Simulation summary

According to r²SCAN+SOC, a neutral Nb-on-Ga antisite in NbZn2Ga (P4/mmm) (32-atom cell) has a density of states within about 0.4 eV of the Fermi energy of 0.280 states/eV per atom.